CoAsTe(0 0 1) surface (P2_13), 11.8 Å thick layer | HSE06 | surface energy σ: 0.9 J/m2
Ni8Cu (I4/mmm) | PET-OMat-S (machine-learned potential) | E_f: 0.0 eV/atom